DFT results

| compound | space group | method | remark | result |
|---|---|---|---|---|
| tetragonal B₇N₄P₃ | I4̄m2, tetragonal | GFN1-xTB (tight binding) | without LO-TO splitting | highest zone-center phonon frequency 1015 cm⁻¹ |
| rhombohedral Si₆H₁₂N₃OP | R3m, rhombohedral | rVV10 | - | calculated smallest direct gap 2.404 eV |